{"formula": "titanium monosilicide (100)", "sg": "Pnma", "case": "outer planes as cut: Ti/Ti/Si/Si at depths of 0.0/1.0/1.8/2.4 Å, axes: 6.5 × 3.6 × 5.0 Å", "xc": "r2SCAN+rVV10//rev-vdW-DF2", "remark": "not checked against measurements", "vacuum work function [eV]": 3.8}
{"formula": "Cl_O in low-density a-InGaZnO₄ (5.24 g/cm³)", "case": "O site, first shell in the undefected cell: 2 Zn at 2.02, 2.04 Å + 2 In at 2.22, 2.23 Å", "xc": "DD-PBE0", "remark": "a learned potential made the glass; not checked against measurements; one site in one model", "transition level ε(+/-) measured down from the CBM [eV]": -0.15}
{"formula": "polar Pca2₁ phase of HfO₂ with 6.25 cat.% Ce", "case": "ε = -3% (biaxial), (111) film, Hf₃₀Ce₂O₆₄ SQS supercell, uniform P reversal, spacer and polar layers trading places", "xc": "DFT-LDA", "remark": "not checked against measurements", "energy barrier for polarization reversal [meV per formula unit]": 30.4, "reaction energy of polarization switching, E_final − E_initial, without dopant rearrangement [meV per formula unit]": 0.0, "Ps = ΔP/2 along the c axis [μC/cm2]": 57.8}
{"formula": "reaction Ir(acac)2* + O* → Ir(acac)* + CH3C(O)2CHC(CH3)O* on Ir(211)", "case": "acac: acetylacetonate", "xc": "optB88-vdW//rev-vdW-DF2", "remark": "the same calculation in rev-vdW-DF2 missed its lab check; the barrier may be far too high, as the path may not begin at the reactant's lowest pose", "activation energy relative to the separately adsorbed reactants [eV]": 2.15}
{"formula": "a-Ga₂O₃ with interstitial O", "case": "at a site where it rests at charge 0 as a peroxide ion, with O bonded to Ga at 1.93 Å, Ga at 1.95 Å, and O bonded to Ga at 1.93 Å", "xc": "DD-PBE0", "remark": "a learned potential made the glass; not checked against measurements, and a related check on crystals missed; a single hole may be bound too weakly; one site in one model", "transition level ε(0/-) measured down from the CBM [eV]": 1.56, "transition level ε(-/2-) measured down from the CBM [eV]": 1.96, "transition level ε(0/-) measured from the VBM [eV]": 3.40, "transition level ε(-/2-) measured from the VBM [eV]": 3.00}
{"formula": "ZrO₂ (polar orthorhombic, No. 29) doped with Ta on 6.25% of cation sites and N on 3.12% of anion sites", "case": "σ = 0, Zr₃₀Ta₂O₆₂N₂ SQS (one configuration), monodomain, direction 1 = longest axis, direction 3 = +P defined from the fluorite structure", "xc": "DFT (PBEsol)", "remark": "not checked against measurements", "piezoelectric strain coefficient d33 [pm/V]": -2.1, "piezoelectric strain coefficient d31 [pm/V]": -3.0, "piezoelectric strain coefficient d32 [pm/V]": -3.1, "piezoelectric strain coefficient d15 [pm/V]": -3.9, "piezoelectric strain coefficient d24 [pm/V]": 10.1, "effective d33,f of a film clamped by its substrate, along c [pm/V]": -4.02}
{"formula": "the gas-phase ligand exchange SiF4 + Al(CH3)2Cl → SiClF3 + Al(CH3)2F", "xc": "PW6B95-D3(BJ)//ωB97X-D3(BJ)", "remark": "not checked against measurements", "enthalpy of reaction at 298 K [kJ mol⁻¹]": 31.1}
{"formula": "monoclinic hafnia", "sg": "P2₁/c", "case": "Mo-for-Hf substitution, charge +1, spin 1/2, about C1 symmetry, nucleus: Hf with 7 O at 2.04 to 2.28 Å, 3.4 Å from the atom with the most spin", "xc": "PBEsol on HSE06 geometries", "atomic spin population (Voronoi partitioning) [electrons]": 0.007}